Simulation summary

| Crystal | Symmetry | System | Method | Result | expt. |
|---|---|---|---|---|---|
| Al3FeMn2 | P4/mmm | - | LDA | density of states within about 0.2 eV of the Fermi energy 0.816 states/eV per atom; DOS spin polarization near E_F -44.86 %; largest atomic spin magnetic moment 1.918 μ_B | - |
| A-type yttrium oxide | - | +1.6% (0001) biaxial strain | DD-r2SCANH | calculated lowest direct bandgap 7.083 eV | unstrained Y2O3 (cubic, Ia-3): band gap 5.6 eV |